HSE06 hybrid DFT predicts that a (001)-oriented film of MgRhZn (~14 Å thick, indexed on the ordered crystal's axes, outermost Mg replaced by In) has a theoretical VBM–CBM gap of 0.00 eV. r2SCAN meta-GGA gives a neutral Se vacancy (site 1 of 2) in In₈Te₃Se₂S₃ (No. 8) (48-atom supercell, referenced to the pure elements) a formation energy E_f of 1.03 eV. DFT-LDA gives a Cd substitutional on Ag in Ru₆CoAg (No. 123) (1 out of 4) a density of states within about 0.4 eV of the Fermi energy of 1.342 states/eV per atom. HSE06 hybrid DFT predicts that SiTe2 (P41212) has a D_calc of 4.604 g cm⁻³, a mean nearest-neighbor separation of 2.503 Å, a lattice constant a of 6.574 Å and an average bond length from Si to its 4 closest atoms of 2.526 Å. When SiTe2 (CdI2 type, P-3m1) is measured, the density is 4.39 g/cm³ (pycnometry).